Calculated properties

Compound  Space group  Case  experimental value  Theory  Result
C6H10Se6  C2  at a pressure of 6 GPa  -  r2SCAN+D3(BJ)  density 3.685 g/cm³; mean distance to the nearest neighbour 1.337 Å; mean distance from the Se site to its first shell of neighbours 1.785 Å
KPb3  R-3m  -  -  r2SCAN meta-GGA  density 8.115 g/cm³; mean distance to the nearest neighbour 3.355 Å; lattice constant a 7.428 Å; lattice constant c 25.46 Å; mean distance from the K site to its 12 nearest neighbours 3.707 Å
Zn2Y  Fd-3m  -  -  DFT (PBEsol)  density 6.640 g/cm³; mean distance to the nearest neighbour 2.843 Å; lattice constant a 7.603 Å; mean distance from the Y site to its 16 nearest neighbours 3.187 Å
GdWO4  Cmmm  -  -  DFT (PBEsol)  density 8.468 g/cm³; mean distance to the nearest neighbour 2.006 Å; lattice constant a 6.884 Å; lattice constant b 6.975 Å; lattice constant c 3.308 Å; mean distance from the Gd site to its 6 nearest neighbours 2.273 Å
SnTiSe4  C2  -  -  r2SCAN+D3(BJ)  density 5.492 g/cm³; mean distance to the nearest neighbour 2.578 Å; lattice constant a 12.87 Å; lattice constant b 7.433 Å; lattice constant c 13.79 Å; β of the conventional cell 117.8 °
Ta6MoW4Fe  Imm2  -  -  r2SCAN meta-GGA  density 16.70 g/cm³; mean distance to the nearest neighbour 2.749 Å; lattice constant a 4.524 Å; lattice constant b 6.401 Å; lattice constant c 13.55 Å; mean distance from the Fe site to its 8 nearest neighbours 2.749 Å
Ni3AuCu2Sb2  Amm2  -  -  r2SCAN meta-GGA  density 10.63 g/cm³; mean distance to the nearest neighbour 2.566 Å; lattice constant a 4.161 Å; lattice constant b 5.836 Å; lattice constant c 9.562 Å; mean distance from the Sb site to its 12 nearest neighbours 2.767 Å
mercury dichloride (HgCl2)  Cmc2_1  -  HgCl2 (Pnma): density 5.44 g/cm³  r2SCAN+D3(BJ)  density 5.383 g/cm³; lattice constant b 6.477 Å; lattice constant c 11.23 Å
KS8  C2/m  at a pressure of 1.5 GPa  -  r2SCAN meta-GGA  density 2.219 g/cm³; mean distance to the nearest neighbour 2.037 Å; mean distance from the K site to its 7 nearest neighbours 3.162 Å
Hf5Mn4Cu  P4/mmm  -  -  r2SCAN meta-GGA  density 11.68 g/cm³; mean distance to the nearest neighbour 2.762 Å; lattice constant a 3.165 Å; lattice constant c 16.69 Å; mean distance from the Hf site to its first shell of neighbours 2.931 Å
hexagonal lanthanum oxysulfide  -  -  density 5.77 g/cm³, a = 4.04 Å (hexagonal)  DFT (PBEsol)  density 5.915 g/cm³; mean distance to the nearest neighbour 2.520 Å; lattice constant a 4.016 Å; lattice constant c 6.872 Å; mean distance from the La site to its 4 nearest neighbours 2.402 Å
C2F6Te  P21/m  -  -  rev-vdW-DF2  density 3.299 g/cm³; mean distance to the nearest neighbour 1.563 Å; lattice constant a 5.868 Å; lattice constant b 7.610 Å; lattice constant c 6.060 Å; β of the conventional cell 98.84 °